Calculated properties

1. MnTaMoIr [F-43m, No. 216]: WC DOS within ~0.2 eV of E_F 0.844 states/eV per atom, mean carrier speed at the Fermi energy 2.744 10⁵ m/s, spin polarization near the Fermi level 67.18 %, largest atomic spin magnetic moment 2.966 μ_B
2. Zr2V2C3 [C2/m, No. 12]: DFT-PBEsol DOS within ~0.2 eV of E_F 0.422 states/eV per atom
3. LaPdSi2 [Cmcm, No. 63], +1.5% biaxial strain parallel to (001): HISS+SOC (remark: doubtful: the k-mesh, or the interpolation on it, may be too coarse) DOS within ~0.2 eV of E_F 0.321 states/eV per atom
4. Ti4Mo [R-3m, No. 166]: DFT-HSE06 DOS within ~0.2 eV of E_F 0.542 states/eV per atom, isotropic shear modulus μ (Hill approximation) 51.09 GPa, isotropic Young's modulus in the Voigt–Reuss–Hill (VRH) scheme 137.1 GPa, elastic tensor component C11 209.2 GPa, elastic tensor component C12 105.0 GPa, elastic tensor component C13 102.1 GPa